First-principles data

Crystal, Space group, System, Method, Remark, Result
α-cristobalite SiO₂(101) with 4.9 NH₂ per nm², -, "etch step (*O)2SiF2 + HF(g) + H2O(g) → (*O)SiF3 + *OH + H2O(g) (HF breaking the Si-O back bond, with H2O as the proton's relay; once the site has reacted with 1 HF), 1.63 nm² cell", r2SCAN+rVV10, "the surface is metastable, as it has a lower form", "change in zero-point energy from the adsorbed reactant to the transition state -0.04 eV; ΔZPE (separated reactants → TS) 0.15 eV; ΔE_ZPE (coadsorption of both molecules, before reaction) 0.18 eV; ΔZPE of reaction (isolated reactants to isolated products) 0.11 eV"
interstitial H near the interfaces of the HfO₂/SiO₂ stack on Si(110), -, "1.2 Å into the Si from interface 1, the upper (110) face of Si against SiO2, bonded to 1 O at charge +1, bonded to 1 Si at charge -1, Fermi level at the VBM of Si, against H2 molecules", HSE06, one site in one model; not checked against measurements, "formation energy, charge state 0 1.08 eV"
Pb₂ZrTiO₆ (lead zirconate titanate 50/50), R3m, "selenium at the oxygen position, on the 9b site with 1 Ti + 1 Zr neighbours at a mean 2.05 Å", G₀W₀@r2SCAN + r2SCAN relaxation energies, a lower state may be missing; an unsure finite-size correction; the host's gap is unsure; not converged with the cell's size; not checked against measurements, (6+/0) thermodynamic transition level above the valence band edge 1.31 eV
amorphous Ga-Zn oxide (Ga:Zn = 1:5), -, "Zn atom (bonded to 5 O at 1.99 to 2.14 Å), defect-free, quenched sample 5", LAK on r2SCAN geometries, such values missed their lab check; a learned potential made the glass, ⁶⁷Zn quadrupolar coupling constant C_Q 19.6 MHz
bare Ni(111) surface, -, "ordered monolayer of the thiol C8H18S (R-SH → RS* + ½ H2, R = octyl), 5.5 molecules per nm², 2 per cell", rev-vdW-DF2, not checked against measurements, reaction energy per molecule relative to the uncoated surface and gas-phase molecules (negative = favorable) -2.28 eV; SAM formation energy per area vs the unfunctionalized surface and gas-phase precursor (favorable when negative) -12.5 eV/nm²; substrate workfunction (WF) before SAM deposition 5.38 eV
bare Cu(110), -, "C atom (in C2H5; bonded to 2 H and C, and to 2 Cu of the surface) of the adsorbed product of the step ZnEt2 → ZnEt* + Et*, coverage 0.93 per nm²", PBEsol ΔSCF on r2SCAN+rVV10 geometries, "its lab check passed, but had no case like this; the product may have lower forms", "C 1s binding energy (referenced to the Fermi level, calibrated to one measured line) 283.59 eV"
Cl at the Σ3(111)[11̄0] coherent twin boundary in fcc Rh, -, "substituting for Rh, 5.33 solute atoms per nm²", LAK + Landauer transport, the same calculation in r2SCAN missed its lab check on pure metals' clean boundaries; may not be converged, ΔRA relative to the clean boundary 0.3 fΩ m²; specific resistance 0.367 fΩ m²; mean electron reflectance 45.0 %; Landauer conductance divided by cross-sectional area 1.227 ×10¹⁵ S/m²
Ni₃Si (trinickel silicide), Pm3̄m, rhodium at the silicon position, RPBE on r2SCAN geometries, not checked against measurements, dissolution energy of Rh with elemental bulk Rh and Si as reference states 2.80 eV
"AlN(10-10), with one NH2 on each top Al and one H on each top N", -, "band of the rock of CH3 bonded to N (the 2nd highest in wavenumber of 3 such; 3 modes per cell) at the reacting site after the step N-H* + Hf(NMe2)4 → N-Hf(NMe2)3* + HNMe2, 0.9 nm² cell", r2SCAN+rVV10, noisy force constants; the product may have lower forms, ω_harm (intensity-weighted mean) 1156 cm⁻¹; harmonic band position after H → D exchange 922 cm⁻¹
m-hafnium(IV) oxide, -, "complex formed by barium at the hafnium position and a vacancy on the oxygen sublattice, charge -2, on the O site with 3 Hf at 2.04 to 2.14 Å, atom: Hf with 6 O at 2.10 to 2.32 Å, 2.0 Å from the defect", r2SCAN, the vacancy's electrons may be shared out unevenly, Hf Bader charge q (ground state) 2.02 e; Hf Bader charge variation ΔQ with respect to the perfect lattice -0.63 e
a single Fe adatom on Mo(211), -, -, transition-state theory on PBEsol with r2SCAN+rVV10's prefactor, "the same calculation in r2SCAN+rVV10 missed its lab check on barriers; the prefactor is assumed, and may be tenfold off", per-path rate constant for adatom exchange with a surface atom at 25 °C 2.6e-11 s⁻¹; per-path rate constant for adatom exchange with a surface atom at 100 °C 1.1e-06 s⁻¹; per-path rate constant for adatom exchange with a surface atom at 250 °C 0.21 s⁻¹; per-path rate constant for adatom exchange with a surface atom at 400 °C 180 s⁻¹
dicobalt hexacarbonyl tert-butylacetylene adsorbed on bare β-Si3N4(0001), -, "coverage 0.67 per nm², intact", RPBE-D3//r2SCAN+rVV10, "not checked against measurements; partly dissociated, with a bond stretched by over 18%; the surface is metastable, as it has a lower form; at best metastable, as a reacted form is lower in r2SCAN+rVV10; a bond of the surface opens", "E_slab+ads − E_slab − E_ads,free -5.92 eV"
ZrC (zirconium(IV) carbide), Fm3̄m, "germanium at the zirconium position, rich limits set by the pure elements or spontaneous vacancies, ignoring other compounds", RPBE on r2SCAN geometries, not checked against measurements, heat of solution of bulk germanium at the Zr-rich limit 5.46 eV; heat of solution of bulk germanium at the C-rich limit 4.58 eV
zircon-type ZrSiO₄, -, "vacancy on the silicon sublattice, net spin 2 μB at charge 0 and 1 μB at charge -1", HISS, the same atoms are lower as another defect; such values missed their lab check, free-to-bound emission linewidth at 0 K (electron capture in charge state 0) 0.68 eV; luminescence band width at 0 K for capture of a hole by the defect with charge -1 0.62 eV
polar orthorhombic (Pca21) Hf0.75Zr0.25O2 with Ge on 3.12% of the cation sites, -, "stress-free, one quasi-random Hf23Zr8GeO64 cell, single domain, axis 1 the long one and 3 along the polarization as counted from fluorite", r2SCAN, not checked against measurements, C11 333 GPa; C22 398 GPa; C33 399 GPa; C23 131 GPa; C13 96 GPa; C12 126 GPa
Al3Ta, I4/mmm, "interstitial O next to a vacancy of Al, vacancy on the 4d Al site, D022 structure", r2SCAN + defect scattering theory, "not checked against measurements; only the initial slope, as a whole at.% may add far less; spin-orbit coupling would change it", "average residual resistivity per at.% over crystal directions, dilute limit 95.9 μΩ cm per at.%; residual resistivity increase per at.% of defects along [100], dilute limit 46.1 μΩ cm per at.%; c-axis residual resistivity per atomic percent in the dilute limit 196 μΩ cm per at.%"
"Ru/Si-terminated CsCl-type RuSi(110) precovered with 14.4 Si per nm², with SiCl adsorbed", -, 0.97 nm² cell, rev-vdW-DF2, the surface itself rearranges; an adsorbed state may be short-lived, Bader net charge Q_ads 0.00 e; adsorption-induced work function change 0.27 eV; ω_max of the adsorbate (harmonic) 534 cm⁻¹
amorphous In-Zn oxide (In:Zn = 1:5), -, "O atom (neighbours Zn at 2.00 Å (which has 4 O), Zn at 2.00 Å (3 O), Zn at 2.14 Å (4 O), In at 2.22 Å (6 O); 3.25 Å from the defect) at an O vacancy (charge 0; the missing O was bonded to 4 Zn; nearest metals Zn at 1.6 Å, Zn at 1.8 Å, Zn at 1.8 Å, Zn at 2.2 Å and Zn at 2.7 Å), 1 eV broadening, energy scale calibrated to ZnO's measured peak", r2SCAN with a full core hole, such values missed their lab check; a learned potential made the glass; it may ionize in a larger cell, "O K-edge onset energy (σ = 0.25 Mb) 531.45 eV; centre of gravity of the oxygen K-edge X-ray absorption spectrum over 528–548 eV 538.39 eV; O K-edge XAS peak position (1st of 3 peaks) 533.4 eV; E_peak (O K-edge XAS, 2nd of 3 peaks) 537.2 eV; energy of the 3rd of 3 peaks in the O K-edge XAS spectrum 541.9 eV"
substitutional magnesium (Mg_Ga) with additional hydrogen near the a-HfO₂/a-InGaZnO₄ heterointerface, -, 3.1 Å into the amorphous InGaZnO4 from interface 1, HSE06, one site in one model; not checked against measurements, "binding energy Eb referenced to an isolated H atom, positive for a bound state, with the defect charge unchanged at +1 3.23 eV; binding energy Eb referenced to an isolated H atom, positive for a bound state, with the defect charge unchanged at 0 4.87 eV"
"Ba:Hf₀.₅Zr₀.₅O₂ in the antipolar Pbca phase, 3.12 cation% Ba, with compensating V_O on 1.56% of O sites", -, "clamped to the polar phase's (001) plane at -1% biaxial strain, in its own lowest orientation, one quasi-random Zr16Hf15BaO63 cell", HSE06 on r2SCAN+rVV10 geometries, not checked against measurements, relative energy (polar Pca2_1 film = 0) -18.6 meV per formula unit
lone Re ad-atom on Al(111), -, -, r2SCAN+rVV10, "this method missed its lab check on barriers; the adatom is metastable, as it's lower once it enters or rearranges the surface; functionals disagree on its spin", "surface migration energy by the hopping mechanism, easiest direction 0.280 eV; Ea (exchange mechanism, adatom with surface atom) 0.100 eV"
MoF₅ + SiH₂I₂ → MoF₄I + SiH₂FI (gas-phase ligand exchange), -, -, CCSD(T)//ωB97X-D3(BJ), not checked against measurements, reaction enthalpy ΔHr (298 K) -73.9 kJ/mol
monoclinic ZrO2, P21/c, "Sc on Zr's site next to Ta on Zr's site, charge -1, spin 1/2, about C1 symmetry, nucleus: O with 1 Ta at 2.17 Å and 3 Zr at 2.17 to 2.28 Å, 2.17 Å from the atom with the most spin", DD-PBE0 on HSE06 geometries, -, isotropic ¹⁷O HFCC 1.54 MHz; ¹⁷O anisotropic hfi parameter (A∥ − a)/2 -3.30 MHz; ¹⁷O quadrupole coupling constant -1.07 MHz; spin density integrated over the atom's Voronoi cell 0.035 electrons
"monolayer PtSSe on monolayer SnS₂, Se-Pt-S from the bottom, in AbC AbC stacking", -, "sites lettered from the bottom, anions in capitals, strained to a common lattice", rev-vdW-DF2, not checked against measurements, change in electrostatic potential from the bottom vacuum to the top vacuum -732.2 mV; rigid-layer shear (C) mode frequency 19.9 cm⁻¹; layer-breathing mode (LBM) frequency for rigid layers 27.2 cm⁻¹
amorphous 3:2:1 indium-gallium-zinc oxide, -, "O atom (bonded to 2 In and 1 Ga; 2.99 Å from the defect) at an O vacancy holding one H (charge -1; as H on metal; the missing O was bonded to 2 In, 1 Ga and 1 Zn; nearest metals Zn at 1.8 Å, Ga at 2.0 Å, In at 2.2 Å, In at 2.6 Å and In at 3.3 Å)", r2SCAN, "such values missed their lab check; a learned potential made the glass; it may ionize in a larger cell; metals trap two of the electrons, and in HSE06 such forms are almost never as stable as charge +1; includes a lasting rearrangement of the glass", ¹⁷O quadrupole coupling constant (C_Q) 4.78 MHz; electric-field-gradient (EFG) asymmetry η 0.70
gaseous BH2(OiPr), -, name: isopropoxyborane, binary-encounter-Bethe (BEB) theory on G0W0 levels//ωB97X-D3(BJ), not checked against measurements, total electron impact ionisation cross-section at 100 eV 12.4 Å²; total electron impact ionisation cross-section at 200 eV 9.92 Å²; total electron impact ionisation cross-section at 500 eV 5.86 Å²; total electron impact ionisation cross-section at 1000 eV 3.56 Å²
gaseous WO2(OEt)2, -, name: diethoxodioxotungsten, G0W0@ωB97X-D3(BJ)//ωB97X-D3(BJ), not checked against measurements, "binding energy of occupied level 19 counted down from the HOMO, degenerate levels counted once 31.2 eV"
"O on Mo₃Si(110), Si-terminated and precovered with 17.0 O adatoms/nm²", -, 1.35 nm² cell, rev-vdW-DF2, the surface itself rearranges; the layer rearranges into a lower form than its reference; an adsorbed state may be short-lived; the layer has a lower arrangement that the search missed; the search may have missed a lower arrangement of the layer; may include a further rebuilding of the surface, nearest surface Si distance from adsorbate O 1.65 Å; nearest surface Mo distance from adsorbate O 2.02 Å
the reaction HCHO* → HCO* + H* on Ru(0001) precovered with 5.9 C2H5 per nm², -, 1.02 nm² cell, optB88-vdW//rev-vdW-DF2, the same calculation in rev-vdW-DF2 missed its lab check on clean surfaces' barriers, "transition-state energy relative to the adsorbed reactant 0.22 eV; ΔEa,app (covered − clean), with gas-phase reference states 0.53 eV"
C-type yttrium sesquioxide, -, "complex formed by nitrogen at the oxygen position and nitrogen at the oxygen position, charge +2, spin 1, about C2 symmetry, nucleus: O with 4 Y at 2.28 to 2.32 Å, 2.92 Å from the atom with the most spin, mean of 2 alike", r2SCAN on HSE06 geometries, -, ¹⁷O quadrupole coupling constant -0.97 MHz; spin density integrated over the atom's Voronoi cell 0.017 electrons
LiRh₃, Imm2, -, RPBE + Boltzmann transport, the same calculation in r2SCAN missed its lab check, "electron mean free path λ along a at 295 K, from the ρλ product and the phonon-limited resistivity 5.50 nm; electron mean free path λ along b at 295 K, from the ρλ product and the phonon-limited resistivity 4.62 nm; c-axis electron mean free path at 295 K, ρλ/ρph 5.13 nm; current-weighted average electronic mean free path in the a direction at 295 K 6.17 nm; electron mean free path along [010], weighted by contribution to the current, at 295 K 5.19 nm; current-weighted electron mean free path along the c axis at 295 K 5.66 nm"
monolayer puckered GeS (free-standing) containing Sn_Ge, -, -, dielectric-dependent range-separated hybrid r2SCAN, a charge is only barely stable, most positive thermodynamically stable charge 0.00 e; lowest stable charge state -1 e